Simulation summary

Calculations on the reaction H2O(g) → O(surface) + H2(g) on O/Cl-Ge(111) (one Cl atop every surface Ge, 1.6 O per nm²) (cell area 1.25 nm²) with r2SCAN+rVV10 (remark: this method missed its lab check on metals; a rebuilt layer, which a real surface needn't reach) yield a mean reaction energy (from zero up to this coverage) of 0.59 eV.